## KZnHgGaSe4 (I-4)
r2SCAN results
remark: doubtful: the cell and its end members may not have kept one structure
mixing energy relative to KZn2GaSe4 and KHg2GaSe4 in the I-4 structure: 0.488 meV/atom